First-principles data

Compound, System, Functional, Remark, Initial-state O 1s core-level shift (CLS) from the mean O binding energy in the defect-free film [eV], Initial-state O 1s core-level binding energy shift relative to the same atom in the defect-free structure [eV]
"amorphous mixed oxide of indium, gallium and zinc in the atomic proportions 1:3:2", "O atom (bonded to 2 Ga and 1 Zn; 3.53 Å from the defect) at interstitial H (charge -1; as a hydroxyl; nearest metals Ga at 2.4 Å, Zn at 2.6 Å, In at 3.0 Å, Ga at 3.1 Å and Zn at 3.3 Å)", r2SCAN, "not checked against measurements; a learned potential made the glass; metals trap two of the electrons, and in HSE06 such forms are almost never as stable as charge +1; includes a lasting rearrangement of the glass; without the cell's charged background, about 0.2 eV higher per unit of positive charge; with the core hole its sign may differ", 0.58, 0.23